## a-Si3N4 with 4.3 NH2/nm² and 4.3 NH/nm², reaction [C2H3O2]* + Hf(NO3)4 → NO3* + [C2H3O2]Hf(NO3)3 at a full inhibitor layer of acetic acid (bound by AcOH + NH2* → C2H3O2* + NH3; 4.3 per nm²), 1.16 nm² cell, gas at 10 Pa
transition-state theory on rev-vdW-DF2//r²SCAN+rVV10 results
remark: not checked against measurements; from a constrained structure, not a true saddle; its edge-sharing tetrahedra may be unusually reactive; one patch of a glass that a learned potential made; the slab has a lower form; with estimated vibrations
common logarithm of the forward reaction rate coefficient (per second, from the adsorbed state) at 250 °C: -13.3

## OH-terminated amorphous SiO2 (4.1 OH nm⁻²), reaction [C6H4N3]* + Ru(EtCp)2 → EtCp* + [C6H4N3]Ru(EtCp) (Ru(EtCp)2 = bis(ethylcyclopentadienyl)ruthenium) at a full inhibitor layer of benzotriazole (bound by benzotriazole + OH* → C6H4N3* + H2O; 2.1 per nm²), less one molecule per cell,, 1.45 nm² cell, gas at 10 Pa
transition-state theory on optB88-vdW//r²SCAN+rVV10 results
remark: not checked against measurements; from a constrained structure, not a true saddle; one patch of a glass that a learned potential made; the reference layer relaxed to a lower form; the slab has a lower form; with estimated vibrations
common logarithm of the forward reaction rate coefficient (per second, from the adsorbed state) at 250 °C: -8.7